We ran r²SCAN on HSE06 geometries on Pd on a lattice site (Pd_C) in cubic diamond (carbon) (charge -1, spin 3/2, about Td symmetry, nucleus: C with 3 C at 1.49 Å and 1 Pd at 1.87 Å, 1.87 Å from the atom with the most spin, mean of 4 alike) and found that its spin-up minus spin-down electron count in the atom's Voronoi cell is 0.332 electrons. When an Al–Al defect pair (Al_Si–Al_Si) in 3C-silicon carbide (F-43m) (3C polytype, charge -1, spin 1/2, about C2v symmetry, nucleus: Si with 4 C at 1.87 to 1.90 Å, 4.78 Å from the atom with the most spin, mean of 2 alike) is calculated with PBEsol on HSE06 geometries, the spin-up minus spin-down electron count in the atom's Voronoi cell is 0.009 electrons. When Ge on the P site (Ge_P) in gallium(III) phosphide (charge 0, spin 1/2, about C1 symmetry, nucleus: P with 4 Ga at 2.35 to 2.37 Å, 3.83 Å from the atom with the most spin) is calculated with PBEsol on HSE06 geometries (remark: sensitive to the k-mesh), the spin-up minus spin-down electron count in the atom's Voronoi cell is 0.025 electrons. We ran HSE06 on a Si–F defect pair (Si_Hf–F_O) in hafnon (hafnium orthosilicate) (charge +2, spin 1/2, about C1 symmetry, nucleus: F with 1 Si at 1.64 Å and 1 Hf at 2.47 Å, part of the defect, 2.82 Å from the atom with the most spin) and found that its spin-up minus spin-down electron count in the atom's Voronoi cell is -0.001 electrons. We ran r²SCAN on HSE06 geometries on Ni on the La site (Ni_La) in hexagonal lanthanum(III) oxide (charge -2, spin 1/2, about C1 symmetry, nucleus: La with 7 O at 2.37 to 2.72 Å and 1 Ni at 3.02 Å, 3.02 Å from the atom with the most spin) and found that its spin-up minus spin-down electron count in the atom's Voronoi cell is -0.009 electrons. We ran DD-PBE0 on HSE06 geometries on a Zn–Nb defect pair (Zn_Sn–Nb_Sn) in rutile stannic oxide (charge +1, spin 1, about C1 symmetry, nucleus: Nb with 6 O at 1.83 to 2.10 Å, part of the defect, 4.89 Å from the atom with the most spin) and found that its spin-up minus spin-down electron count in the atom's Voronoi cell is -0.002 electrons. When vanadium at an interstitial site in zincblende Si0.5Ge0.5 (an ordered alloy, charge 0, spin 1/2, about C3v symmetry, nucleus: Ge with 4 Si at 2.40 to 2.48 Å and 1 V at 2.78 Å, 2.78 Å from the atom with the most spin, mean of 3 alike) is calculated with HSE06 (remark: the ground state is unsure), the spin-up minus spin-down electron count in the atom's Voronoi cell is 0.025 electrons, the Ns↑ − Ns↓ in the atom's PAW sphere is 0.001 electrons, the PAW-sphere p spin population of the atom is 0.020 electrons and the d-projected spin magnetization within the atom's PAW sphere is -0.003 electrons. When a B–As defect pair (B_Ga–As_Ga) in gallium(III) arsenide (charge +1, spin 1/2, about Cs symmetry, nucleus: Ga with 4 As at 2.45 to 2.49 Å, 5.72 Å from the atom with the most spin) is calculated with PBEsol on HSE06 geometries, the spin-up minus spin-down electron count in the atom's Voronoi cell is 0.022 electrons. When Ti at an interstitial site (Ti_i) in germanium (at the measured lattice, charge +2, spin 1, about C3v symmetry, nucleus: Ge with 4 Ge at 2.45 to 2.57 Å and 1 Ti at 2.83 Å, 2.83 Å from the atom with the most spin, mean of 3 alike) is calculated with PBEsol on HSE06 geometries, the spin-up minus spin-down electron count in the atom's Voronoi cell is 0.050 electrons. When vanadium on the Al site in alpha-aluminium oxide (R-3c) (charge +1, spin 1/2, about C1 symmetry, nucleus: Al with 6 O at 1.83 to 2.00 Å, 2.83 Å from the atom with the most spin) is calculated with DD-PBE0 on HSE06 geometries, the spin-up minus spin-down electron count in the atom's Voronoi cell is 0.002 electrons. We ran DD-PBE0 on HSE06 geometries on a Ta–Al defect pair (Ta_Hf–Al_Hf) in monoclinic hafnium dioxide (P21/c) (charge +1, spin 1/2, about C1 symmetry, nucleus: Hf with 7 O at 2.03 to 2.31 Å, 2.31 Å from the atom with the most spin) (remark: a lower, rearranged state exists) and found that its spin-up minus spin-down electron count in the atom's Voronoi cell is -0.009 electrons. When a Fe–Ca defect pair (Fe_Ga–Ca_Ga) in gallium(III) nitride (charge +1, spin 5/2, about Cs symmetry, nucleus: Fe with 4 N at 1.83 to 1.94 Å, part of the defect and with the most spin) is calculated with HSE06 (remark: the ground state is unsure), the spin-up minus spin-down electron count in the atom's Voronoi cell is 3.674 electrons, the Ns↑ − Ns↓ in the atom's PAW sphere is 0.019 electrons, the PAW-sphere p spin population of the atom is 0.075 electrons and the d-projected spin magnetization within the atom's PAW sphere is 3.502 electrons.